Computed values

r2SCAN+rVV10 predicts that HfCd3Ag8Ge4Te12Se4 (Cm) has a net magnetic moment μ of 0.00 μB per atom.
r2SCAN+rVV10 predicts that NiAuIn2 (Fm-3m) has a net magnetic moment μ of 0.00 μB per atom.
r²SCAN predicts that CdAg2SiSeS3 (P1) has a net magnetic moment μ of 0.00 μB per atom.
r²SCAN predicts that Hf5Ge2Si2 (Pnma) has a net magnetic moment μ of 0.00 μB per atom.
r2SCAN+rVV10 gives MnTa2Te6 (C2/m) (remark: the magnetic order is undecided) a net magnetic moment μ of 0.35 μB per atom.
r²SCAN gives Aurivillius-phase strontium bismuth tantalum oxide (Cmc2_1) a net magnetic moment μ of 0.00 μB per atom.
r²SCAN predicts that copper germanium telluride (Cc) has a net magnetic moment μ of 0.00 μB per atom.
r2SCAN+rVV10 gives MgSc4 (C2/m) (remark: the magnetic order is undecided) a net magnetic moment μ of 0.00 μB per atom.
r²SCAN predicts that potassium diuranate (P2_1/c) has a net magnetic moment μ of 0.00 μB per atom.
r²SCAN predicts that UPd2Ge2 (I4/mmm) has a net magnetic moment μ of 0.00 μB per atom.
r²SCAN predicts that thorium(IV) selenite (P2_1/c) has a net magnetic moment μ of 0.00 μB per atom.
r²SCAN predicts that Li2Mg6Cu (P-3m1) has a net magnetic moment μ of 0.00 μB per atom.
r²SCAN gives In24TaAs7O56 (C2) a net magnetic moment μ of 0.00 μB per atom.
r²SCAN gives V4Ta11 (P4_2/mnm) a net magnetic moment μ of 0.00 μB per atom.
r²SCAN gives Ga2CoSm (Cmmm) (remark: 4f moments left out) a net magnetic moment μ of 0.00 μB per atom.
r2SCANh predicts that Mg16Sn15RuO48 (R3) (remark: the magnetic order is undecided) has a net magnetic moment μ of 0.03 μB per atom.
r2SCAN+rVV10 gives TaZr3Si2 (Fmm2) a net magnetic moment μ of 0.00 μB per atom.
r²SCAN gives BaIn2Te2Se2 (Cccm) a net magnetic moment μ of 0.00 μB per atom.
r²SCAN predicts that BiGaO4 (P2/c) has a net magnetic moment μ of 0.00 μB per atom.
r2SCAN+D4 predicts that titanium triselenide (P2_1/m) has a net magnetic moment μ of 0.00 μB per atom.
r2SCANh gives CuAu-ordered AlGaAs2 (P-4m2) a net magnetic moment μ of 0.00 μB per atom.
optB86b-vdW gives CaSn4Te5 (I4/mmm) a net magnetic moment μ of 0.00 μB per atom.
r²SCAN gives RhNiGe2 (Pmc2_1) a net magnetic moment μ of 0.00 μB per atom.
r2SCAN+D4 predicts that Ho2SiI2 (R-3m) (remark: 4f moments left out) has a net magnetic moment μ of 0.00 μB per atom.
r²SCAN gives MgBaO2 (R-3m) a net magnetic moment μ of 0.00 μB per atom.
HSE gives Ag5GeO4 (P21/c) a net magnetic moment μ of 0.00 μB per atom.
r2SCAN+D4 predicts that Sc3BiS6 (P2_1/m) has a net magnetic moment μ of 0.00 μB per atom.
r²SCAN gives SnPt2 (Pnma) a net magnetic moment μ of 0.00 μB per atom.
r²SCAN gives Cu2DySi2 (I4/mmm) (remark: 4f moments left out) a net magnetic moment μ of 0.00 μB per atom.
r²SCAN predicts that Au8CaNa3Cs4 (Pm) has a net magnetic moment μ of 0.00 μB per atom.
r²SCAN gives Cu6Sr2P5 (I4/mmm) a net magnetic moment μ of 0.00 μB per atom.
r²SCAN gives CuMg4 (I4/m) a net magnetic moment μ of 0.00 μB per atom.